At the DFT-r2SCAN level, ZnScInS$_{3}$ (space group Cmcm) shows an electron band mass of 1.10 m₀.